We ran r²SCAN+rVV10 on ordered BaSe₀.₅S₀.₅ (space group R3̄m) (temperature: 600 K) and found that its lattice thermal conductivity is 2.5 W m⁻¹ K⁻¹, its kL (no isotope scattering) is 2.5 W m⁻¹ K⁻¹, its κL at 100 nm grain size is 1.9 W m⁻¹ K⁻¹, its lattice component of thermal diffusivity is 2.1 mm²/s, its constant-volume volumetric heat capacity ρc_v is 1.20 MJ/(m³ K) and its heat-capacity-weighted anharmonic linewidth-to-frequency ratio in percent is 4.1.
When In1 La2 O6 Y1 (space group P2₁/c) (temperature: 300 K) is calculated with DFT-r2SCAN, the lattice thermal conductivity is 2.7 W m⁻¹ K⁻¹, the kL (no isotope scattering) is 2.7 W m⁻¹ K⁻¹, the κL at 100 nm grain size is 2.0 W m⁻¹ K⁻¹, the lattice component of thermal diffusivity is 1.1 mm²/s, the constant-volume volumetric heat capacity ρc_v is 2.37 MJ/(m³ K) and the heat-capacity-weighted anharmonic linewidth-to-frequency ratio in percent is 3.8.
When F8 In2 Mg1 (space group C2/m) (temperature: 300 K) is calculated with DFT-r2SCAN, the lattice thermal conductivity along the a axis is 6.7 W m⁻¹ K⁻¹, the lattice thermal conductivity along the b axis is 4.0 W m⁻¹ K⁻¹ and the c-axis lattice thermal conductivity is 3.8 W m⁻¹ K⁻¹.
When GeIrTe (space group P21/c) (at 300 K) is calculated with DFT-r2SCAN, the lattice thermal conductivity along the a axis is 17 W m⁻¹ K⁻¹, the lattice thermal conductivity along the b axis is 20 W m⁻¹ K⁻¹ and the c-axis lattice thermal conductivity is 19 W m⁻¹ K⁻¹.
We ran DFT-r2SCAN on T′-Pr₂CuO₄ (space group I4/mmm) (temperature: 300 K) and found that its lattice thermal conductivity is 7.4 W m⁻¹ K⁻¹, its kL (no isotope scattering) is 7.4 W m⁻¹ K⁻¹, its κL at 100 nm grain size is 5.3 W m⁻¹ K⁻¹, its lattice component of thermal diffusivity is 3.0 mm²/s, its constant-volume volumetric heat capacity ρc_v is 2.48 MJ/(m³ K) and its heat-capacity-weighted anharmonic linewidth-to-frequency ratio in percent is 2.6.
When Sr2NiMoO6 (space group I4/m) (at 600 K) is calculated with r²SCAN+U, the lattice thermal conductivity is 1.6 W m⁻¹ K⁻¹, the kL (no isotope scattering) is 1.6 W m⁻¹ K⁻¹, the κL at 100 nm grain size is 1.5 W m⁻¹ K⁻¹, the lattice component of thermal diffusivity is 0.50 mm²/s, the constant-volume volumetric heat capacity ρc_v is 3.18 MJ/(m³ K) and the heat-capacity-weighted anharmonic linewidth-to-frequency ratio in percent is 8.0.
We ran DFT-r2SCAN on Ag1 As1 O4 (space group C2/c) (temperature: 600 K) and found that its lattice thermal conductivity is 4.2 W m⁻¹ K⁻¹, its kL (no isotope scattering) is 4.2 W m⁻¹ K⁻¹, its κL at 100 nm grain size is 3.3 W m⁻¹ K⁻¹, its lattice component of thermal diffusivity is 1.7 mm²/s, its constant-volume volumetric heat capacity ρc_v is 2.51 MJ/(m³ K) and its heat-capacity-weighted anharmonic linewidth-to-frequency ratio in percent is 3.4.
When Ba3 Cu2 O10 Pt1 Y2 (space group C2/m) (temperature: 600 K) is calculated with DFT-r2SCAN, the lattice thermal conductivity along the a axis is 1.9 W m⁻¹ K⁻¹, the lattice thermal conductivity along the b axis is 2.2 W m⁻¹ K⁻¹ and the c-axis lattice thermal conductivity is 2.1 W m⁻¹ K⁻¹.